DFT-HSE06 gives substitutional C on the Si site near the SiO$_{2}$/4H-SiC(11-20) interface (0.9 Å deep in the 4H-SiC at interface 1, bonded to 3 C atoms and 1 O atoms) (remark: one site in one model; this method missed its lab check; includes rebonding) an ε$_{vert}$(-1 → 0) − E$_{VBM}$ of 4H-SiC of 1.78 eV, an E$_{rel}$ (q: -1 → 0, after the vertical transition) of 1.32 eV and a ΔQ (0/-1) of 7.2 amu^½ Å.